Task: estimate the r²SCAN result for an In atom (bonded to 6 O at 2.08 to 2.53 Å) in amorphous InGaZnO4 (cooled at 270 K/ps) (defect-free, quenched sample 2) (remark: such values missed their lab check, which had only other elements; a learned potential made the glass).
Answer: quadrupole coupling C_Q of ¹¹⁵In -228 MHz and field-gradient asymmetry η 0.40

Task: estimate the r2SCAN+rVV10 result for HNMe2 adsorbed on dried amorphous SiO2, with strained, exposed Si and 1.4 free OH per nm² (coverage 0.69 per nm², intact) (remark: one small patch, and a learned potential made the glass; the surface is metastable, as it has a lower form).
Answer: net Bader charge on the adsorbate 0.07 e and vacuum level shift on adsorption -1.08 eV